Calculations on FeB-type hafnium monosilicide (r2SCAN structure, axes b < c < a) with DFT (r2SCAN) yield an areal ballistic conductance for transport normal to the (001) plane of 0.221 ×10¹⁵ S/m², an areal ballistic conductance for transport normal to the (100) plane of 0.235 ×10¹⁵ S/m², an areal ballistic conductance for transport normal to the (010) plane of 0.251 ×10¹⁵ S/m², an areal ballistic conductance for transport normal to the (110) plane of 0.244 ×10¹⁵ S/m², an areal ballistic conductance for transport normal to the (101) plane of 0.230 ×10¹⁵ S/m² and an areal ballistic conductance for transport normal to the (011) plane of 0.246 ×10¹⁵ S/m².

Calculations on MnP-type palladium monosilicide with DFT (r2SCAN) (remark: not checked against measurements) yield an areal ballistic conductance for transport normal to the (001) plane of 0.459 ×10¹⁵ S/m², an areal ballistic conductance for transport normal to the (100) plane of 0.611 ×10¹⁵ S/m², an areal ballistic conductance for transport normal to the (010) plane of 0.496 ×10¹⁵ S/m², an areal ballistic conductance for transport normal to the (110) plane of 0.542 ×10¹⁵ S/m², an areal ballistic conductance for transport normal to the (101) plane of 0.580 ×10¹⁵ S/m² and an areal ballistic conductance for transport normal to the (011) plane of 0.501 ×10¹⁵ S/m².

With LAK, we obtain for Ca3Ni7B2 (No. 166) (r2SCAN structure) an areal ballistic conductance for transport normal to the (0001) plane of 0.245 ×10¹⁵ S/m², an areal ballistic conductance for transport normal to the (10-10) plane of 0.152 ×10¹⁵ S/m², an areal ballistic conductance for transport normal to the (11-20) plane of 0.151 ×10¹⁵ S/m² and an areal ballistic conductance for transport normal to the (10-11) plane of 0.157 ×10¹⁵ S/m².

Calculations on SnMo6S8 Chevrel phase (r2SCAN structure) with hybrid DFT (HSE06) yield an areal ballistic conductance for transport normal to the (0001) plane of 0.234 ×10¹⁵ S/m², an areal ballistic conductance for transport normal to the (10-10) plane of 0.196 ×10¹⁵ S/m², an areal ballistic conductance for transport normal to the (11-20) plane of 0.193 ×10¹⁵ S/m² and an areal ballistic conductance for transport normal to the (10-11) plane of 0.213 ×10¹⁵ S/m².

With hybrid DFT (HSE06), we obtain for MnP-type rhodium monoarsenide (r2SCAN structure, axes b < a < c) an areal ballistic conductance for transport normal to the (111) plane of 0.358 ×10¹⁵ S/m².

With r2SCAN+SOC, we obtain for Cu3Sn (No. 194) (r2SCAN structure) an areal ballistic conductance for transport normal to the (0001) plane of 0.714 ×10¹⁵ S/m², an areal ballistic conductance for transport normal to the (10-10) plane of 0.734 ×10¹⁵ S/m², an areal ballistic conductance for transport normal to the (11-20) plane of 0.753 ×10¹⁵ S/m² and an areal ballistic conductance for transport normal to the (10-11) plane of 0.765 ×10¹⁵ S/m².

Calculations on ScRhGe (No. 62) (r2SCAN structure, axes b < a < c) with LAK yield an areal ballistic conductance for transport normal to the (111) plane of 0.291 ×10¹⁵ S/m².

Calculations on SrPtIn4 (Cmcm) (r2SCAN structure, axes a < c < b) with r2SCAN+SOC yield an areal ballistic conductance for transport normal to the (111) plane of 0.440 ×10¹⁵ S/m².

Calculations on Lu2Cu2In (P4/mbm) (r2SCAN structure) with DFT (PBEsol) yield an areal ballistic conductance for transport normal to the (001) plane of 0.718 ×10¹⁵ S/m², an areal ballistic conductance for transport normal to the (100) plane of 0.488 ×10¹⁵ S/m², an areal ballistic conductance for transport normal to the (110) plane of 0.467 ×10¹⁵ S/m², an areal ballistic conductance for transport normal to the (101) plane of 0.726 ×10¹⁵ S/m² and an areal ballistic conductance for transport normal to the (111) plane of 0.714 ×10¹⁵ S/m².

With r2SCAN+SOC, we obtain for ZrPd (Cmcm) (r2SCAN structure, axes a < c < b) (remark: the lattice has imaginary phonons at 295 K in one or more functionals) an areal ballistic conductance for transport normal to the (001) plane of 0.357 ×10¹⁵ S/m², an areal ballistic conductance for transport normal to the (100) plane of 0.460 ×10¹⁵ S/m², an areal ballistic conductance for transport normal to the (010) plane of 0.412 ×10¹⁵ S/m², an areal ballistic conductance for transport normal to the (110) plane of 0.460 ×10¹⁵ S/m², an areal ballistic conductance for transport normal to the (101) plane of 0.457 ×10¹⁵ S/m² and an areal ballistic conductance for transport normal to the (011) plane of 0.365 ×10¹⁵ S/m².

With LAK, we obtain for Heusler LiAg2In (No. 225) (r2SCAN structure) an areal ballistic conductance for transport normal to the (001) plane of 0.803 ×10¹⁵ S/m², an areal ballistic conductance for transport normal to the (110) plane of 0.775 ×10¹⁵ S/m² and an areal ballistic conductance for transport normal to the (111) plane of 0.803 ×10¹⁵ S/m².

Calculations on Zr4Al3 (No. 191) (r2SCAN structure) with LAK yield an areal ballistic conductance for transport normal to the (0001) plane of 0.470 ×10¹⁵ S/m², an areal ballistic conductance for transport normal to the (10-10) plane of 0.307 ×10¹⁵ S/m², an areal ballistic conductance for transport normal to the (11-20) plane of 0.305 ×10¹⁵ S/m² and an areal ballistic conductance for transport normal to the (10-11) plane of 0.448 ×10¹⁵ S/m².

With LAK, we obtain for YNi4Si (Cmmm) (r2SCAN structure, axes c < a < b) an areal ballistic conductance for transport normal to the (001) plane of 0.669 ×10¹⁵ S/m², an areal ballistic conductance for transport normal to the (100) plane of 0.573 ×10¹⁵ S/m², an areal ballistic conductance for transport normal to the (010) plane of 0.725 ×10¹⁵ S/m², an areal ballistic conductance for transport normal to the (110) plane of 0.605 ×10¹⁵ S/m², an areal ballistic conductance for transport normal to the (101) plane of 0.635 ×10¹⁵ S/m² and an areal ballistic conductance for transport normal to the (011) plane of 0.709 ×10¹⁵ S/m².

With DFT (r2SCAN), we obtain for Y2Al (Pnma) (r2SCAN structure, axes b < a < c) an areal ballistic conductance for transport normal to the (111) plane of 0.292 ×10¹⁵ S/m².

Calculations on B19 MoRh with DFT (r2SCAN) (remark: not checked against measurements; the lattice has imaginary phonons at 295 K in one or more functionals) yield an areal ballistic conductance for transport normal to the (001) plane of 0.963 ×10¹⁵ S/m², an areal ballistic conductance for transport normal to the (100) plane of 1.08 ×10¹⁵ S/m², an areal ballistic conductance for transport normal to the (010) plane of 1.28 ×10¹⁵ S/m², an areal ballistic conductance for transport normal to the (110) plane of 1.30 ×10¹⁵ S/m², an areal ballistic conductance for transport normal to the (101) plane of 1.10 ×10¹⁵ S/m² and an areal ballistic conductance for transport normal to the (011) plane of 1.24 ×10¹⁵ S/m².

With r2SCAN+SOC, we obtain for La2Al3Ge4 (No. 64) (r2SCAN structure, axes a < c < b) an areal ballistic conductance for transport normal to the (001) plane of 0.220 ×10¹⁵ S/m², an areal ballistic conductance for transport normal to the (100) plane of 0.340 ×10¹⁵ S/m², an areal ballistic conductance for transport normal to the (010) plane of 0.168 ×10¹⁵ S/m², an areal ballistic conductance for transport normal to the (110) plane of 0.328 ×10¹⁵ S/m², an areal ballistic conductance for transport normal to the (101) plane of 0.321 ×10¹⁵ S/m² and an areal ballistic conductance for transport normal to the (011) plane of 0.206 ×10¹⁵ S/m².

Calculations on NiAs-type PtSb (r2SCAN structure) with LAK yield an areal ballistic conductance for transport normal to the (0001) plane of 0.702 ×10¹⁵ S/m², an areal ballistic conductance for transport normal to the (10-10) plane of 0.653 ×10¹⁵ S/m², an areal ballistic conductance for transport normal to the (11-20) plane of 0.661 ×10¹⁵ S/m² and an areal ballistic conductance for transport normal to the (10-11) plane of 0.655 ×10¹⁵ S/m².

Calculations on TlCu2S2 (No. 139) (r2SCAN structure) with r2SCAN+SOC yield an areal ballistic conductance for transport normal to the (001) plane of 0.184 ×10¹⁵ S/m², an areal ballistic conductance for transport normal to the (100) plane of 0.424 ×10¹⁵ S/m², an areal ballistic conductance for transport normal to the (110) plane of 0.409 ×10¹⁵ S/m², an areal ballistic conductance for transport normal to the (101) plane of 0.412 ×10¹⁵ S/m² and an areal ballistic conductance for transport normal to the (111) plane of 0.405 ×10¹⁵ S/m².

With DFT (r2SCAN), we obtain for MoSi2-type Ti2Zn (r2SCAN structure) an areal ballistic conductance for transport normal to the (001) plane of 0.581 ×10¹⁵ S/m², an areal ballistic conductance for transport normal to the (100) plane of 0.725 ×10¹⁵ S/m², an areal ballistic conductance for transport normal to the (110) plane of 0.717 ×10¹⁵ S/m², an areal ballistic conductance for transport normal to the (101) plane of 0.716 ×10¹⁵ S/m² and an areal ballistic conductance for transport normal to the (111) plane of 0.716 ×10¹⁵ S/m².

Calculations on Sc3TlB (Pm-3m) (r2SCAN structure) with DFT (PBEsol) yield an areal ballistic conductance for transport normal to the (001) plane of 0.419 ×10¹⁵ S/m², an areal ballistic conductance for transport normal to the (110) plane of 0.397 ×10¹⁵ S/m² and an areal ballistic conductance for transport normal to the (111) plane of 0.392 ×10¹⁵ S/m².

Calculations on B20 rhodium silicide (No. 198) (r2SCAN structure) with DFT (PBEsol) yield an areal ballistic conductance for transport normal to the (001) plane of 0.0976 ×10¹⁵ S/m², an areal ballistic conductance for transport normal to the (110) plane of 0.100 ×10¹⁵ S/m² and an areal ballistic conductance for transport normal to the (111) plane of 0.102 ×10¹⁵ S/m².

Calculations on nickel monophosphide (No. 61) (r2SCAN structure, axes a < c < b) with hybrid DFT (HSE06) yield an areal ballistic conductance for transport normal to the (111) plane of 0.231 ×10¹⁵ S/m².

Calculations on NbOsTe4 (No. 31) (r2SCAN structure, axes a < b < c) with r2SCAN+SOC (remark: without dispersion, so weakly bound layers or chains may lie too far apart) yield an areal ballistic conductance for transport normal to the (001) plane of 0.0471 ×10¹⁵ S/m², an areal ballistic conductance for transport normal to the (100) plane of 0.214 ×10¹⁵ S/m², an areal ballistic conductance for transport normal to the (010) plane of 0.0798 ×10¹⁵ S/m², an areal ballistic conductance for transport normal to the (110) plane of 0.205 ×10¹⁵ S/m², an areal ballistic conductance for transport normal to the (101) plane of 0.206 ×10¹⁵ S/m² and an areal ballistic conductance for transport normal to the (011) plane of 0.0704 ×10¹⁵ S/m².

Calculations on TaIr (No. 51) (r2SCAN structure, axes b < c < a) with LAK yield an areal ballistic conductance for transport normal to the (001) plane of 0.699 ×10¹⁵ S/m², an areal ballistic conductance for transport normal to the (100) plane of 0.639 ×10¹⁵ S/m², an areal ballistic conductance for transport normal to the (010) plane of 0.975 ×10¹⁵ S/m², an areal ballistic conductance for transport normal to the (110) plane of 0.973 ×10¹⁵ S/m², an areal ballistic conductance for transport normal to the (101) plane of 0.703 ×10¹⁵ S/m² and an areal ballistic conductance for transport normal to the (011) plane of 0.967 ×10¹⁵ S/m².

Calculations on LiAg (No. 141) (r2SCAN structure) with DFT (r2SCAN) (remark: the lattice has imaginary phonons at 295 K in one or more functionals) yield an areal ballistic conductance for transport normal to the (001) plane of 0.715 ×10¹⁵ S/m², an areal ballistic conductance for transport normal to the (100) plane of 0.671 ×10¹⁵ S/m², an areal ballistic conductance for transport normal to the (110) plane of 0.718 ×10¹⁵ S/m², an areal ballistic conductance for transport normal to the (101) plane of 0.702 ×10¹⁵ S/m² and an areal ballistic conductance for transport normal to the (111) plane of 0.689 ×10¹⁵ S/m².

With hybrid DFT (HSE06), we obtain for Nb2Be17 (No. 166) (r2SCAN structure) an areal ballistic conductance for transport normal to the (0001) plane of 0.515 ×10¹⁵ S/m², an areal ballistic conductance for transport normal to the (10-10) plane of 0.480 ×10¹⁵ S/m², an areal ballistic conductance for transport normal to the (11-20) plane of 0.477 ×10¹⁵ S/m² and an areal ballistic conductance for transport normal to the (10-11) plane of 0.497 ×10¹⁵ S/m².

With r2SCAN+SOC, we obtain for YNiSi (No. 62) (r2SCAN structure, axes b < a < c) an areal ballistic conductance for transport normal to the (001) plane of 0.370 ×10¹⁵ S/m², an areal ballistic conductance for transport normal to the (100) plane of 0.362 ×10¹⁵ S/m², an areal ballistic conductance for transport normal to the (010) plane of 0.631 ×10¹⁵ S/m², an areal ballistic conductance for transport normal to the (110) plane of 0.569 ×10¹⁵ S/m², an areal ballistic conductance for transport normal to the (101) plane of 0.370 ×10¹⁵ S/m² and an areal ballistic conductance for transport normal to the (011) plane of 0.589 ×10¹⁵ S/m².

Calculations on LaNiPO (P4/nmm) (r2SCAN structure) with hybrid DFT (HSE06) yield an areal ballistic conductance for transport normal to the (001) plane of 0.0389 ×10¹⁵ S/m², an areal ballistic conductance for transport normal to the (100) plane of 0.551 ×10¹⁵ S/m², an areal ballistic conductance for transport normal to the (110) plane of 0.501 ×10¹⁵ S/m², an areal ballistic conductance for transport normal to the (101) plane of 0.495 ×10¹⁵ S/m² and an areal ballistic conductance for transport normal to the (111) plane of 0.474 ×10¹⁵ S/m².

Calculations on RbC8 (Fddd) (r2SCAN structure, axes a < b < c) with LAK yield an areal ballistic conductance for transport normal to the (111) plane of 0.390 ×10¹⁵ S/m².

Calculations on K2SrIn7 (No. 63) (r2SCAN structure, axes a < b < c) with LAK yield an areal ballistic conductance for transport normal to the (111) plane of 0.194 ×10¹⁵ S/m².

With r2SCAN+SOC, we obtain for orthorhombic tungsten phosphide (r2SCAN structure, axes b < a < c) an areal ballistic conductance for transport normal to the (001) plane of 0.305 ×10¹⁵ S/m², an areal ballistic conductance for transport normal to the (100) plane of 0.496 ×10¹⁵ S/m², an areal ballistic conductance for transport normal to the (010) plane of 0.434 ×10¹⁵ S/m², an areal ballistic conductance for transport normal to the (110) plane of 0.457 ×10¹⁵ S/m², an areal ballistic conductance for transport normal to the (101) plane of 0.428 ×10¹⁵ S/m² and an areal ballistic conductance for transport normal to the (011) plane of 0.422 ×10¹⁵ S/m².

Calculations on lutetium monosilicide (No. 63) with RPBE (remark: not checked against measurements) yield an areal ballistic conductance for transport normal to the (001) plane of 0.751 ×10¹⁵ S/m², an areal ballistic conductance for transport normal to the (100) plane of 0.230 ×10¹⁵ S/m², an areal ballistic conductance for transport normal to the (010) plane of 0.300 ×10¹⁵ S/m², an areal ballistic conductance for transport normal to the (110) plane of 0.244 ×10¹⁵ S/m², an areal ballistic conductance for transport normal to the (101) plane of 0.581 ×10¹⁵ S/m² and an areal ballistic conductance for transport normal to the (011) plane of 0.710 ×10¹⁵ S/m².